When CaCu2Zn (P63/mmc) is calculated with r2SCAN, the quadrupole coupling size (Cu) is 29.6 MHz, the highest NQR line (Cu) is 14.8 MHz, the field gradient Vzz (Zn) is 8.27 ×10²¹ V/m², the field gradient's asymmetry (Zn) is 0.00, the quadrupole coupling size (Zn) is 24.4 MHz and the highest NQR line (Zn) is 7.32 MHz.